NaLiSiH$_{6}$ (No. 216)
functional: DFT (PBE)
atomic volume: 9.8 Å3/atom

HfZrGe$_{2}$O$_{8}$ (No. 21)
functional: MACE-MPA-0 (machine-learned potential)
remark: without LO-TO splitting
ω$_{max}$(Γ): 800 cm⁻¹